We ran harmonic transition-state theory on r2SCAN+rVV10//rev-vdW-DF2 on the reaction Ru(dmbd)(CO)3* → Ru(CH3C(CH)C(CH2)CH3)(CO)3* + H* on Ru(0001) precovered with 10.1 H per nm² (1.59 nm² cell, dmbd: 2,3-dimethylbutadiene) (remark: the same calculation in rev-vdW-DF2 missed its lab check on clean surfaces' barriers; the search may have missed a lower arrangement of the layer; may be too fast, as any rise to the separated fragments isn't counted) and found that its log10 kf(200 °C) in s⁻¹ is 7.7, its log10 kf(300 °C) in s⁻¹ is 8.7, its log10 kf(400 °C) in s⁻¹ is 9.4 and its log10 of the reactive sticking coefficient at 300 °C, neglecting site blocking by the layer is 0.0.